{"formula": "Ge-substituted Zn2SnO4 (P4122) (3.12% Zn-site substitution, [Ge] = 7.7×10²⁰ cm⁻³)", "case": "periodic supercell, dopant charge state q = 0, site next to 6 O, undoped r2SCAN cell parameters, site point group 2, SOC not included", "xc": "r2SCAN meta-GGA", "remark": "the same calculation in HSE06 missed its lab check; another form is close in energy, and other methods may prefer it", "m*_opt ∥ c (undoped host, rigid bands, same n) [m_e]": 0.465, "optical effective mass perpendicular to the c axis (undoped host, rigid bands, same electron concentration) [m_e]": 0.474}